Simulation summary

compound; symmetry; system; theory; volume [Å³ per atom]
RuZn7; Fm-3m, cubic; uniaxial strain ∥ [001]: -1%; PBEsol; 13.5
Ba2SbGeAs; P21/m, monoclinic; -; PBEsol; 32.7
MnFeNi6; P4/mmm, tetragonal; at a pressure of 2 GPa; PBEsol; 10.6
ordered Cr2FeAl0.5Ga0.5; Pmmn, orthorhombic; -2% equibiaxial strain in (010); r2SCAN; 11.1